Simulation summary

an isolated pair of neutral Cd and Os atoms, lowest electronic state found, the interaction energy over the bare nuclei's repulsion by scalar-relativistic r²SCAN (remark: not checked against measurements) => screening function at r = 0.4 Å 0.0617, screening function at r = 0.45 Å 0.0480, screening function at r = 0.5 Å 0.0380, screening function at r = 0.6 Å 0.0249, screening function at r = 0.7 Å 0.0166, screening function at r = 0.8 Å 0.0111
a bilayer of H-WSTe (S-W-Te from the bottom) on MoSe2 in AbA BcB stacking, sites lettered from the bottom, anions in capitals, strained to a common lattice by optB86b-vdW (remark: not checked against measurements) => electrostatic potential step Δφ across the slab (vacuum above minus below) 1304.5 mV, in-plane rigid-layer mode frequency 17.5 1/cm, out-of-plane rigid-layer mode frequency 28.2 1/cm
loss of one I atom from adsorbed SiBr3I to the surface, forming SiBr3* and I*, on Si-terminated MoSi2(112) in the tetragonal phase by harmonic transition-state theory on r²SCAN+rVV10//rev-vdW-DF2 (remark: the same calculation in rev-vdW-DF2 missed its lab check on barriers) => 300 °C reverse rate constant per site at unit coverages, log10(k/s⁻¹) -4.8, log₁₀ of the surface reaction probability per collision from the gas phase at 300 °C -1.2
Y,Ti-codoped m-Hf0.5Zr0.5O2 (P21/c), 12.5% Y and 6.25% Ti per cation site, compensating V_O on 3.12% of O sites, fully relaxed, single Hf13Zr13Y4Ti2O62 SQS by r2SCAN meta-GGA (remark: not checked against measurements) => min(a_pc, b_pc, c_pc) 5.178 Å, length of the middle pseudocubic axis 5.225 Å, largest pseudocubic lattice parameter 5.309 Å
two-atom system of uncharged C and Co in free space, lowest electronic state found, head-on collision, vs. center-of-mass energy by scalar-relativistic r²SCAN (remark: not checked against measurements; r2SCAN's free Co atom has a configuration that isn't the lowest in CCSD(T)) => distance of closest approach at 1 eV 1.168 Å, distance of closest approach at 3 eV 1.122 Å, distance of closest approach at 10 eV 1.017 Å, distance of closest approach at 30 eV 0.869 Å, distance of closest approach at 100 eV 0.686 Å, distance of closest approach at 300 eV 0.521 Å
the gas-phase abstraction Ga(C2H5)3 + H → Ga(CH3CH)(C2H5)2 + H2 by transition-state theory with Eckart tunneling on PBE0-D3(BJ)//ωB97X-D3(BJ) => log10 rate constant (cm3 molecule-1 s-1, 100 °C, high-P limit) -11.3, log10 rate constant (cm3 molecule-1 s-1, 200 °C, high-P limit) -11.0, log10 rate constant (cm3 molecule-1 s-1, 300 °C, high-P limit) -10.8, log10 rate constant (cm3 molecule-1 s-1, 400 °C, high-P limit) -10.7
aqueous [Au(OH)4]⁻, square planar, singlet by B3LYP-D4/C-PCM with 12 explicit outer waters => mean gold–oxygen distance for coordinated OH⁻ 2.003 Å, mean number of H-bonds donated by the solute to the outer waters 3.7, mean number of hydrogen bonds donated to the solute by outer-shell water molecules 7.3
amorphous 1:3:6 indium-gallium-zinc oxide, interstitial H (charge 0; as H on metal; nearest metals Zn at 1.7 Å, Zn at 1.7 Å, Ga at 2.5 Å, Zn at 2.9 Å and In at 3.4 Å) by LAK on r²SCAN geometries (remark: not checked against measurements; a learned potential made the glass; the structure isn't a minimum in HSE06; this form is never the stable one in HSE06) => second-moment width √M_2 of the full In, Ga and H ESR hyperfine envelope 13.1 mT, standard deviation of the full EPR spectrum due to In, Ga and H hyperfine splittings excluding the largest-contributing nucleus 2.7 mT, participation ratio (PR) of the spin density as a fraction of a roughly 150-atom cell 0.062
two-atom system of uncharged As and Zr in free space, lowest electronic state found, relative to the separated-atom limit by scalar-relativistic LDA (remark: not checked against measurements) => interaction energy at a separation of 0.7 Å 625.4 eV, interaction energy at a separation of 0.8 Å 378.4 eV, interaction energy at a separation of 0.9 Å 240.1 eV, interaction energy at a separation of 1 Å 155.7 eV, interaction energy at a separation of 1.1 Å 101.0 eV, interaction energy at a separation of 1.2 Å 65.14 eV
Rh single atom on pristine 1H-phase MoTe2 monolayer, free-standing by HSE06+rVV10 on r²SCAN+rVV10 geometries (remark: not checked against measurements) => activation energy for penetration of the sheet from its lowest-energy site 2.32 eV
t-phase Hf0.5Zr0.5O2 (P42/nmc) with 9.38% Zn (cation-site basis) and 4.69% compensating O vacancies (O-site basis), fully relaxed, single Zr15Hf14Zn3O61 SQS by DFT (PBEsol) (remark: not checked against measurements; the tetragonal cell is distorted, and is tetragonal only on average) => min(a_pc, b_pc, c_pc) 5.059 Å, length of the middle pseudocubic axis 5.106 Å, largest pseudocubic lattice parameter 5.119 Å
monoclinic hafnia in P21/c, monoclinic, Mg-H pair (Mg_Hf–H_i), charge -1, C1 symmetry, local vibrational mode: the 2nd highest of 3, a bend or wag of H across its bond to O by r2SCAN meta-GGA => deuterium isotopic shift Δν in the harmonic approximation (D substituted for the defect H) -325.0 1/cm, harmonic H/D frequency ratio with the defect's H replaced by D 1.383
TiN(100) (clean surface), tetrakis(dimethylamido)molybdenum adsorbed on a full inhibitor layer of butanethiol (bound by BuSH → C4H9S* + ½ H2; 5.6 per nm²), 1.78 nm² supercell by r²SCAN+rVV10 (remark: the reference layer relaxed to a lower form) => closest H···H contact between the adsorbed molecule and the inhibitor layer 2.07 Å, Δz of the precursor's Mo from the undisturbed layer's top heavy atom, positive above it 4.2 Å, Bader net charge of the adsorbate 0.23 e
gas-phase reaction YCp2(SiH3) → YCp2 + SiH3 by a collision-limit estimate on CCSD(T)//PBE0-D3(BJ) (remark: not checked against measurements; the program warned about an electronic state) => upper-limit estimate of log10(k_∞ / s⁻¹) at T = 200 °C -13.2, upper-limit estimate of log10(k_∞ / s⁻¹) at T = 300 °C -7.9, upper-limit estimate of log10(k_∞ / s⁻¹) at T = 400 °C -4.1
bare Mo(110) slab, C atom (bonded to H, C and S, and to 2 Mo of the surface) of intact adsorbed thiophene, 0.89 nm⁻² coverage by r²SCAN ΔSCF on r²SCAN+rVV10 geometries (remark: its lab check passed, but had no case like this; at best metastable, as a reacted form is lower) => C 1s core-electron binding energy (CEBE) from E_F on a scale anchored to one measured line 284.84 eV
O2 molecule at an interstitial site in amorphous InGaZnO with an In:Ga:Zn ratio of 4:2:3, mean across sites adjacent to voids by HSE06 hybrid DFT (remark: a learned potential made the glass; not checked against measurements, and a related check on crystals missed) => (-/2-) defect level below the bottom of the conduction band 0.28 eV, (0/2-) defect level below the bottom of the conduction band 0.54 eV, (0/-) defect level below the bottom of the conduction band 0.79 eV
gas-phase dissociation SnCl(NMe2)2⁺ → SnCl(NMe2)⁺ + NMe2 by ωB97M-V//ωB97X-D3(BJ) (remark: not checked against measurements; a ground state's spin is unsure; a structure keeps a stray imaginary mode) => energy of dissociation at 0 K 1.54 eV
otherwise Br-covered Si(001)-2×1, reaction Si2H6(g) → Si2H5* + H* (dissociative adsorption) at the two atoms of one dimer (bare Si and bare Si), 2.36 nm² cell by rev-vdW-DF2//r²SCAN+rVV10 (remark: not checked against measurements) => energy of adsorption before reaction, with negative values for bound states -0.58 eV, energy of reaction, from isolated reactants to product -2.20 eV
Co(acac) adsorbed on Co(0001), acac: acetylacetonate by rev-vdW-DF2 => nearest-neighbour distance from adsorbate Co to surface Co 2.20 Å, d(C_ads–Co_surf), shortest 2.01 Å, d(O_ads–Co_surf), shortest 1.99 Å, longest C-C bond length in the adsorbate 1.51 Å, largest C-O bond length inside the adsorbate 1.36 Å, internal Co-O bond length of the adsorbate 1.84 Å
Ba3Zr2O7 member of the Ruddlesden-Popper homologous series, (001) film at +2% biaxial strain, space group Cmcm, the ideal Ruddlesden-Popper cell's axes a ≤ b by r²SCAN+rVV10 (remark: not checked against measurements) => cell length a 4.275 Å, b-axis lattice constant 4.275 Å, c lattice parameter 21.517 Å, cell volume per formula unit 196.64 Å³, mean octahedron–anion–octahedron bond angle 178.0 degrees
amorphous 2:2:1 indium-gallium-zinc oxide, In atom (bonded to 6 O at 2.10 to 2.50 Å), pristine, quenched model 3 by HSE06 on r²SCAN geometries (remark: such values missed their lab check, which had only other elements; a learned potential made the glass) => ¹¹⁵In C_Q -270 MHz
Zn at the (11-24)[1-100] symmetric tilt grain boundary in hcp Ru, one solute atom per 0.65 nm² by r2SCAN meta-GGA (remark: only its sign was checked against measurements; the host has moments that may be an artifact) => Δ(2γ_int) per solute atom in the Rice-Wang model, solute at its most stable site on either fracture surface (negative = embrittling) -1.15 eV, change in ideal work of separation per area, solute in its most stable free-surface site on either side -0.29 J/m²
gaseous La, name: lanthanum atom by ωB97M-V//ωB97X-D3(BJ) (remark: not checked against measurements; an atom's spin-orbit lowering may be too small) => adiabatic electron affinity (AEA) 0.22 eV
polar orthorhombic (Pca21) Hf0.5Zr0.5O2 with Si on 6.25% of the cation sites, zero external stress, one special quasi-random Hf15Zr15Si2O64 cell, domain-wall-free switching with interchange of the spacer and polar layers by DFT-LDA (remark: not checked against measurements) => energy of the polarization-reversed state with respect to the starting state, for a fixed dopant arrangement -2.2 meV per formula unit, c-axis spontaneous polarization, half the polarization change on switching 44.7 μC/cm2